Calculated properties

| crystal | system | theory | remark | net N atom uptake per ALD cycle at 400 °C [atoms/nm²] | net Ta atom uptake per ALD cycle at 400 °C [atoms/nm²] |
|---|---|---|---|---|---|
| thermal ALD of TaN on N-terminated ε-TaN(10-11) from TaF5, then H2, then NH3 | doses: 10 Pa for 2 s then 100 Pa for 10 s then 100 Pa for 10 s, with 5 s purges | a mean-field microkinetic model on rev-vdW-DF2 (worse than guessing on published processes) | this model missed its lab check; the model lacks some of a nitride's states, so a lack of growth may be false; by-products leave only because the model's crowding weakens their binding; self-limited growth; the amount may depend on the film's assumed reach | 0.60 | 0.53 |